First-principles data

1. self-trapped-hole peroxide state (q = +2) in amorphous InGaZnO4, within a few Å of a VBM O site, initial bond lengths: O–Ga 1.87 Å, O–Zn 1.94 and 2.07 Å: HISS (remark: a learned potential made the glass; not checked against measurements, and a related check on crystals missed; a single hole may be bound too weakly; one site in one model) effective U of the defect -1.50 eV
2. beta-N4Si3, Si(N), at the N site with 3 Si neighbors (average distance 1.73 Å), spin moment 0 μB in the +1 charge state and 1 μB in the 0 charge state: DFT-r2SCAN (remark: one charge is never the lowest (negative U); such barriers missed their lab check, and real ones can be far lower) classical electron trapping barrier from configuration-coordinate potential energy curves, defect charge +1 before capture 0.30 eV, Marcus-theory energy barrier to electron capture, initial charge +1 0.10 eV
3. (001)-oriented silicon (2×1 surface, bare apart from the active site), band of the Ge-H stretch of GeH bonded to three Si (one mode per cell) at the reacting site before the step Cl* + H* → HCl(g) (at neighbouring atoms of two dimers in one row (Ge-Cl and Ge-H)), 2.4 nm² supercell: rev-vdW-DF2 (remark: not checked against measurements) IR intensity per cell from the dynamic dipole normal to the surface 14 km/mol
4. amorphous SiO2 with 4.1 OH per nm², Cl atom (in Cl2Si; bonded to Si; one of 2 alike) of reacted SiCl2 (inserted into a surface Si-O bond), coverage 0.69 per nm²: HSE06 ΔSCF on r2SCAN+rVV10 geometries (remark: its lab check passed, but had no case like this; one small patch, and a learned potential made the glass; the surface is metastable, as it has a lower form; other products may be lower) Cl 2p3/2 core-level binding energy (CLBE, from the surface's pre-adsorption vacuum level, aligned to one measured peak) 205.52 eV